First-principles data

a free-standing (101) film of 8 cation layers cut from polar orthorhombic (Pca21) Hf0.5Zr0.5O2, polar axis c, Hf and Zr in alternate planes, with 3 NH3 taken up on each face per 37 Å² cell by PBEsol on r²SCAN+rVV10 geometries (remark: not checked against measurements) → bulk energy of the parent phase with respect to monoclinic P21/c bulk 55.2 meV per cation